Simulation summary

Formula  System  Method  Remark  XPS chemical shift of Zr 3d5/2 from the substrate component [eV]
clean monoclinic ZrO2(-111) surface  surface Zr atom (bonded to 6 O, and to N of the adsorbate; 0.9 Å below the adsorbate-free surface's top heavy atom; one of 3 alike) beside the adsorbed product of the step Hf(NMe2)4 → Hf(NMe2)3* + NMe2*, coverage 0.75 per nm²  PBEsol ΔSCF on r2SCAN+rVV10 geometries  its lab check passed, but had no case like this; the product may have lower forms; less sure for a transition metal in a compound  -0.14